Calculated properties

According to PBEsol, VGe$_3$ (space group Pm$\bar{3}$n, No. 223) (remark: doubtful) has a spin polarisation near the Fermi level of -39.81 %. At the PBEsol level, Cu2SiO4 (space group I41/amd) (-1.5% uniaxial strain along [001]) shows a spin polarisation near the Fermi level of -5.69 %, a largest local spin magnetic moment μ$_{spin}$ of 0.585 Bohr magnetons and a strain energy of 0.586 meV atom⁻¹.